According to PBEsol, P on the O site in Ca1 Ni3 O4 [Pm3̄n, cubic] (site fraction 1/16) (remark: doubtful) has a substitution energy of 4.08 eV.

According to HSE06, Pt on the Pd site in P1 Pd1 Sc1 [P31m, trigonal] (site fraction 1/9) (remark: doubtful: it includes the strain energy of another functional's geometry) has a substitution energy of 0.00 eV.

According to r2SCAN+SOC, Si on the Ge site in Bi1 Ge3 Sc8 Te4 [R3̄m, rhombohedral] (site fraction 1/6) (remark: doubtful: it includes the strain energy of another functional's geometry) has a substitution energy of 0.43 eV.

At the LDA level, P substituting for Te (site 1 of 2) in Zr3SSe3Te2 [P3m1] (1 in 8) (remark: doubtful: it includes the strain energy of another functional's geometry) shows a substitution energy of 0.94 eV.

According to r2SCAN, Hf on the Ta site in Ta2 Ti1 [I4/mmm, tetragonal] (site fraction 1/18) has a substitution energy of 0.18 eV.

According to SOGGA11, Bi substituting for Zn (site 2 of 3) in Zn3Mo2O9 [P21/m] (1 in 6) has a substitution energy of 1.83 eV.

At the r2SCAN+D3(BJ) level, Se on the S site (site 3 of 6) in Hf1 S6 Sn1 Ta1 [P3m1, trigonal] (site fraction 1/24) shows a substitution energy of 0.38 eV.

At the r2SCAN level, Ni on the Pt site in cubic Laves phase CePt₂ (site fraction 1/16) (remark: doubtful: it includes the strain energy of another functional's geometry) shows a substitution energy of 1.01 eV.

According to HSE06, As substituting for P in La3Rh9P2 [P-3m1] (1 in 4) has a substitution energy of 1.28 eV.

At the vdW-DF3-opt1 level, Ge on the As site in As1 K1 Li2 [R3̄m, rhombohedral] (site fraction 1/16) shows a substitution energy of 2.20 eV.

According to r2SCAN, Bi on the Sb site in Cd1 In1 Sb1 Te1 [R3m, rhombohedral] (site fraction 1/7) has a substitution energy of 0.38 eV.

According to SevenNet-0 (machine-learned potential), S on the O site (4-fold site) in O6 Ta3 Ti1 [R3̄, rhombohedral] (site fraction 1/24) has a substitution energy of 3.15 eV.

At the PBEsol level, Gd substituting for La in SrLaIr [P3m1] (1 in 9) shows a substitution energy of 0.15 eV.

According to r2SCAN+D3(BJ)-ATM, Sb on the Sn site (4-fold site) in Ru3 Sn7 [Im3̄m, cubic] (site fraction 1/28) has a substitution energy of -0.22 eV.

At the PBEsol level, vanadium on the Ti site in Mo5 Ta4 Ti1 [P4/mmm, tetragonal] (site fraction 1/4) shows a substitution energy of -0.02 eV.

According to r2SCAN+D3(BJ)-ATM, Au on the Si site in akimotoite (MgSiO₃) (site fraction 1/8) (remark: doubtful: it includes the strain energy of another functional's geometry) has a substitution energy of 10.72 eV.

According to r2SCAN, Al on the Si site in Hf1 O8 Si1 Sn2 [I4̄m2, tetragonal] (site fraction 1/4) (remark: doubtful) has a substitution energy of 2.62 eV.

At the LDA level, Mn on the Cu site (next to 8 Al and 4 Cu) in Ag1 Al4 Cu2 [I4mm, tetragonal] (site fraction 1/10) (remark: doubtful: it includes the strain energy of another functional's geometry) shows a substitution energy of 0.30 eV.

According to PET-OMAD-S (machine-learned potential), Si on the Al site (next to 6 Al, 2 Cu and 6 Ru) in Al6 Cu1 Ru5 [C2/m, monoclinic] (site fraction 1/12) has a substitution energy of -0.47 eV.

According to r2SCAN+rVV10, K on the Rb site in Br4 Nb1 O1 Rb1 [C2, monoclinic] (site fraction 1/4) has a substitution energy of 0.08 eV.

According to PBEsol, Cd on the Ga site (5-fold site) in Ca1 Ga6 Ni1 [P4/mmm, tetragonal] (site fraction 1/24) has a substitution energy of 0.59 eV.

At the r2SCAN+D3(BJ)-ATM level, Bi on the Se site (next to 1 Se) in As1 Se2 [C2/m, monoclinic] (site fraction 1/24) (remark: doubtful: it includes the strain energy of another functional's geometry) shows a substitution energy of 0.51 eV.

According to optB88-vdW, Cl on the Se site (next to 2 Ga and 2 In) in ordered In₁.₅Ga₁.₅Se₄ [R3̄m, rhombohedral] (site fraction 1/16) (remark: doubtful: it includes the strain energy of another functional's geometry) has a substitution energy of -0.61 eV.

At the r2SCAN+D3(BJ)-ATM level, Sb on the Si site in Ge3 Rh6 Si1 Sr1 [P6̄m2, hexagonal] (site fraction 1/6) shows a substitution energy of 1.54 eV.